Simulation summary

uncovered (110) surface of SnO2 with the rutile structure, ordered monolayer of the carboxylic acid C7HF5O2 (R-COOH → RCOO* + H*, R = pentafluorophenyl, H* on a surface anion), packing density 1.86 molecules/nm², 2 per supercell
functional: BEEF-vdW on rev-vdW-DF2 geometries
remark: this kind of calculation missed its lab check; sensitive to the slab's thickness; such changes were mostly too negative
Φ_coated − Φ_uncoated (step in E_vac at zero band bending): -1.00 eV